{"compound": "SrZr63", "space_group": "Im-3m", "method": "r2SCAN", "V/N [Å3/atom]": 23.4}
{"compound": "SrHf15Ti16Al16", "space_group": "P-3m1", "method": "r2SCAN", "shear modulus of elasticity [GPa]": 75, "E [GPa]": 181}
{"compound": "CaAl2Si2-type BaMg2As2", "method": "r2SCAN", "V/N [Å3/atom]": 27.0}
{"compound": "Zr18Ta18C27O", "space_group": "C2/m, No. 12", "system": "without spin polarization", "method": "r2SCAN", "calculated density [g/cc]": 10.16, "cohesive energy E_c [eV/atom]": 8.01, "electronic density of states at the Fermi level N(E_F) [per eV per atom]": 0.269}